{"formula": "rutile GeO2", "sg": "No. 136", "case": "Tc_Ge center, charge +1, spin 1, about C2h symmetry, nucleus: Ge with 6 O at 1.85 to 1.91 Å, 3.48 Å from the atom with the most spin, mean of 4 alike", "xc": "PBEsol on HSE06 geometries", "remark": "the ground state is unsure", "C_Q(⁷³Ge) [MHz]": 13.9, "integrated spin magnetization in the atom's Voronoi volume [electrons]": 0.004}